Computed values

When the Se PKA in WSe2 (2H polytype (3 W neighbours), 150-atom box at 0 K on the r2SCAN+rVV10 lattice, knock-on aimed ~3° off one bond, into its partner, 3° from head-on at a bonded neighbour, 46° from the c axis, clearing the W atom 2.5 Å ahead by 0.1 Å) is calculated with r2SCAN molecular dynamics, the farthest excursion of the struck atom (after a recoil of 32.6 eV) is 2.35 Å and the farthest excursion of the struck atom (after a recoil of 35.7 eV) is 2.51 Å.
We ran r2SCAN molecular dynamics on the Al PKA in cubic AlSb (space group F-43m, no. 216) (144-atom cell, T = 0 K, struck atom bound to 4 Sb atoms, initial momentum tilted about 3° from [-1-1-1] and 68° from the direction of a bonding partner, Sb atom 4.6 Å forward along the recoil axis at a lateral offset of 2.3 Å) and found that its farthest excursion of the struck atom (after a recoil of 6.31 eV) is 3.97 Å, its farthest excursion of the struck atom (after a recoil of 6.91 eV) is 5.55 Å, its farthest excursion of the struck atom (after a recoil of 7.57 eV) is 5.72 Å, its farthest excursion of the struck atom (after a recoil of 8.29 eV) is 5.83 Å, its farthest excursion of the struck atom (after a recoil of 9.95 eV) is 5.99 Å and its farthest excursion of the struck atom (after a recoil of 11.9 eV) is 6.12 Å.